First-principles data

Nb2WMo2S10, sheet; r2SCAN; a-axis length: 3.267 Å; cell length b: 28.29 Å; thickness between the outermost atoms: 3.109 Å
rock-salt AgCl(001) slab (space group Fm3̄m, no. 225), 8.2 Å slab; LDA; calculated lowest direct band-gap energy E_dir: 2.323 eV; vs experiment: bulk AgCl (Fm-3m): smallest direct gap 5.15 eV (single crystal, direct transition at zone centre)
B-Nb2O5 (space group C2/c), Al substituting for Nb, 1 in 8; r²SCAN+rVV10; net μ_spin per cell: 2 Bohr magnetons; largest local magnetic moment (spin contribution): 0.795 Bohr magnetons
tetragonal Mo1 O5 V1 (space group P4/n, no. 85), Gd-for-Mo substitution, on 1 of 4 sublattice sites; r2SCAN (remark: doubtful: the average over energy may be far from the value at the Fermi level itself, and can even change the other way); electronic DOS in a window of about ±0.4 eV centered on the Fermi energy: 0.163 states/eV per atom
tetragonal Cu1 Ga2 Ru1(110) slab (space group P4/mmm, no. 123), 6.6 Å slab; WC; electronic DOS in a window of about ±0.2 eV centered on the Fermi energy: 0.426 states/eV per atom
tetragonal Ge3 Si3 V1 W2 (space group I4mm, no. 107); MACE-MPA-0 (machine-learned potential); V/N: 14.2 Å^3/atom
monoclinic Hf1 Ir4 Ni4 Zr3 (space group Cm, no. 8); PBEsol; formation energy: -0.63 eV per atom
orthorhombic C1 Si5 (space group Cmc2₁, no. 36), Ge-for-C substitution, on 1 of 6 sublattice sites; HSE06 (remark: doubtful: the average over energy may be far from the value at the Fermi level itself, and can even change the other way); electronic DOS in a window of about ±0.4 eV centered on the Fermi energy: 0.021 states/eV per atom